DFT results

HSE gives Sc4Ru7Ge6 [Im-3m, no. 229] (r²SCAN geometry) a ρ₀ × λ, isotropic constant electron mean free path of 27.9 ×10⁻¹⁶ Ω m².
GGA-PBEsol gives Zr5Sn3 [P6_3/mcm, no. 193] (r²SCAN geometry) a ρ₀λ product along a (constant mean free path approximation) of 36.8 ×10⁻¹⁶ Ω m², a (ρ₀λ)_c, constant mean free path of 20.0 ×10⁻¹⁶ Ω m² and a ρ·λ (constant-MFP model, with ρ taken as 3/Tr σ) of 28.7 ×10⁻¹⁶ Ω m².
GGA-PBEsol gives B2 OsAl (r²SCAN geometry) a ρ₀ × λ, isotropic constant electron mean free path of 5.53 ×10⁻¹⁶ Ω m².
LAK predicts that Ru2NbAl [Fm-3m, no. 225] (remark: not checked against measurements; it has a gap in HSE06, so may be no metal) has a ρ₀ × λ, isotropic constant electron mean free path of 456 ×10⁻¹⁶ Ω m².
LAK gives Mg2Ir5SiB2 [P4/mbm, no. 127] (r²SCAN geometry) a ρ₀λ product along a (constant mean free path approximation) of 35.7 ×10⁻¹⁶ Ω m², a (ρ₀λ)_c, constant mean free path of 16.7 ×10⁻¹⁶ Ω m² and a ρ·λ (constant-MFP model, with ρ taken as 3/Tr σ) of 25.9 ×10⁻¹⁶ Ω m².
RPBE predicts that rock-salt TaC [Fm-3m, no. 225] (remark: not checked against measurements; the phonons aren't converged) has a ρ₀ × λ, isotropic constant electron mean free path of 7.10 ×10⁻¹⁶ Ω m².
r²SCAN predicts that C14 Laves phase KAg2 (r²SCAN geometry) has a ρ₀λ product along a (constant mean free path approximation) of 19.5 ×10⁻¹⁶ Ω m², a (ρ₀λ)_c, constant mean free path of 22.0 ×10⁻¹⁶ Ω m² and a ρ·λ (constant-MFP model, with ρ taken as 3/Tr σ) of 20.3 ×10⁻¹⁶ Ω m².
LAK predicts that Sc5Sn3 [P6_3/mcm, no. 193] (r²SCAN geometry) has a ρ₀λ product along a (constant mean free path approximation) of 35.7 ×10⁻¹⁶ Ω m², a (ρ₀λ)_c, constant mean free path of 33.5 ×10⁻¹⁶ Ω m² and a ρ·λ (constant-MFP model, with ρ taken as 3/Tr σ) of 34.9 ×10⁻¹⁶ Ω m².
LAK predicts that Nb5Sb4 [I4/m, no. 87] (r²SCAN geometry) has a ρ₀λ product along a (constant mean free path approximation) of 28.8 ×10⁻¹⁶ Ω m², a (ρ₀λ)_c, constant mean free path of 20.7 ×10⁻¹⁶ Ω m² and a ρ·λ (constant-MFP model, with ρ taken as 3/Tr σ) of 25.5 ×10⁻¹⁶ Ω m².
r²SCAN+SOC gives NiCuSb2 [P-3m1] (r2SCAN structure) a ρ₀λ product along a (constant mean free path approximation) of 10.5 ×10⁻¹⁶ Ω m², a (ρ₀λ)_c, constant mean free path of 16.1 ×10⁻¹⁶ Ω m² and a ρ·λ (constant-MFP model, with ρ taken as 3/Tr σ) of 11.9 ×10⁻¹⁶ Ω m².
LAK predicts that ScRu3C [Pm-3m, no. 221] (remark: not checked against measurements) has a ρ₀ × λ, isotropic constant electron mean free path of 14.2 ×10⁻¹⁶ Ω m².
HSE predicts that Ca2Pd3Ge [R-3m, no. 166] (r²SCAN geometry) has a ρ₀λ product along a (constant mean free path approximation) of 34.6 ×10⁻¹⁶ Ω m², a (ρ₀λ)_c, constant mean free path of 17.9 ×10⁻¹⁶ Ω m² and a ρ·λ (constant-MFP model, with ρ taken as 3/Tr σ) of 26.4 ×10⁻¹⁶ Ω m².